First-principles data

We ran LDA on ordered Sn0.5Si1.5GeC (Amm2) and found that its calculated band gap is 0.00 eV.

We ran PBE+D3(BJ) on Sb2Te3 (antimony telluride) (R-3m) (+0.5% biaxial strain parallel to (0001)) and found that its lowest optical phonon at the zone centre (negative if imaginary) is 51.93 cm⁻¹.